First-principles data

| formula | symmetry | system | theory | remark | result |
|---|---|---|---|---|---|
| CdZn4Se2Te3 | R3m | - | r²SCAN+D4 | - | formation energy -0.61 eV/atom |
| Ti2ZrVGe2 | No. 115 | - | PET-OMat-S (machine-learned potential) | - | volume 16.9 Å³/atom |
| La2RhZnC | No. 123 | - | DFT (PBEsol) | - | bulk modulus 94 GPa |
| TiPtS3Se | No. 156 | - | r2SCAN meta-GGA | doubtful: it includes the strain energy of another functional's geometry | formation energy -0.61 eV/atom |
| WSe2 | No. 186 | - | rVV10 | - | energy relative to the trigonal prismatic (2H) structure 4.56 meV/atom |
| PtAl3 | Pmmn | - | vdW-DF-C09 | - | density of states within about 0.2 eV of the Fermi level 0.410 states/eV per atom |
| NbWS4 | No. 38 | - | r²SCAN+D3(BJ) | - | density of states within about 0.2 eV of the Fermi level 0.434 states/eV per atom |
| NaScS2 | P-3m1 | - | PET-OMat-S+D3(BJ) (machine-learned potential) | - | volume 19.7 Å³/atom |
| 2H-SiC | No. 186 | +2.4% uniaxial strain along [1-100], other dimensions held | r2SCAN meta-GGA | - | mean distance to the nearest neighbour 1.896 Å; shortest distance from Si to its first shell of neighbours 1.896 Å; longest distance from Si to its first shell of neighbours 1.912 Å |
| Zr3Ir2NiZnAl2 | Amm2 | - | r²SCAN+SOC | - | volume 16.7 Å³/atom |
| Ni5SiAs | No. 123 | +1% uniaxial strain along [001], other dimensions held | DFT (PBEsol) | without LO-TO splitting | highest zone-center phonon 321 cm-1 |
| Rb2PdH4 | No. 136 | - | DFT (PBEsol) | - | formation energy -0.31 eV/atom |
| AgIn2BiS2 | No. 119 | - | DFT-LDA | - | lowest optical phonon at the zone centre (negative if imaginary) 11.69 cm⁻¹ |
| BaSr3Bi2O | No. 71 | - | DFT (PBEsol) | doubtful | mean electronic relative permittivity 10.62; long-wavelength refractive index (mean over directions) 3.259 |
| Rh2In2Sn | P-3m1 | - | r2SCAN meta-GGA | - | density of states within about 0.2 eV of the Fermi level 0.411 states/eV per atom |
| Pb2Sn2S3Se | No. 8 | - | DFT-LDA | doubtful: it includes the strain energy of another functional's geometry | formation energy -0.54 eV/atom |
| ZrVBr6 | P-31m | - | rVV10 | - | volume 29.8 Å³/atom |
| NaPVO4 | I-4 | - | r2SCAN meta-GGA | without LO-TO splitting | highest zone-center phonon 1002 cm-1 |
| YInSc2Al2N6 | No. 8 | - | r²SCAN+SOC | - | formation energy -1.37 eV/atom |
| Y6SbAs3Se2 | No. 5 | - | PET-OMAD-S (machine-learned potential) | - | formation energy -1.66 eV/atom |
| Li2HfBr2I4 | No. 12 | - | TM | - | formation energy -1.34 eV/atom |
| ZrAgGa2 | No. 123 | +1.5% biaxial strain in the (001) plane | r2SCAN meta-GGA | - | strain normal to the (001) plane -1.365 % |
| TaW2MoP4 | No. 38 | - | DFT-LDA | - | calculated band gap 0.00 eV |
| Ag2CdGeSe2Te2 | No. 5 | - | r2SCAN meta-GGA | - | volume 29.2 Å³/atom |
| MgGa2Te2Se2 | No. 5 | - | WC | - | electron effective mass 0.15 m_e |
| ZnIn2SnO6 | R3 | -2.4% uniaxial strain along [0001] | r2SCAN meta-GGA | - | lowest optical phonon at the zone centre (negative if imaginary) 120.3 cm⁻¹; mean electronic relative permittivity 4.378; long-wavelength refractive index (mean over directions) 2.092 |
| Cd3InGa2P3Se3 | No. 8 | - | PET-OMAD-S (machine-learned potential) | - | bulk modulus 61 GPa |
| CdInGaSe2Te2 | No. 5 | at 2 GPa | DFT (PBEsol) | doubtful | mean electronic relative permittivity 9.544; long-wavelength refractive index (mean over directions) 3.089 |
| Ga2TaAsO8 | No. 65 | -3.6% biaxial strain in the (010) plane | DFT (PBEsol) | - | lowest optical phonon at the zone centre (negative if imaginary) -118.2 cm⁻¹; mean electronic relative permittivity 4.737; long-wavelength refractive index (mean over directions) 2.176 |
| LaYInAl | No. 216 | - | MACE-MPA-0 (machine-learned potential) | - | shear modulus (Hill average) 23.05 GPa; Young's modulus (Hill average) 60.56 GPa; elastic constant C11 69.14 GPa; elastic constant C12 46.76 GPa; elastic constant C44 37.23 GPa; Poisson's ratio (Hill average) 0.314 |
| V4AuCuC2 | No. 187 | - | r2SCAN meta-GGA | - | lattice constant a 2.901 Å; lattice constant c 13.00 Å; density 8.555 g/cm³; mean distance to the nearest neighbour 2.182 Å |
| HfTiSi | No. 129 | +2.4% uniaxial strain along [110], other dimensions held | DFT (PBEsol) | - | density of states within about 0.2 eV of the Fermi level 0.818 states/eV per atom; energy relative to the unstrained cell 7.344 meV/atom; uniaxial stress, positive in tension 5.833 GPa |